First-principles data

According to r2SCAN, a neutral Li interstitial in Ba4Bi2O [P21/m] (28-atom cell) has a largest shift of a host atom of 0.401 Å.
At the r2SCAN level, neutral interstitial O in ordered Ta₀.₅Nb₁.₅CN [P6̄m2, #187] (simulation box of 32 atoms) shows a largest shift of a host atom of 0.247 Å.
According to r2SCAN, neutral interstitial H in titanium hafnium niobium carbide TiHf₂NbC₄ [P2/m, #10] (simulation box of 32 atoms) has a largest shift of a host atom of 0.128 Å.
At the r2SCAN level, a neutral Sn self-interstitial in palladium tin telluride PdSnTe₄ [P2/m, #10] (simulation box of 24 atoms) shows a largest shift of a host atom of 2.533 Å.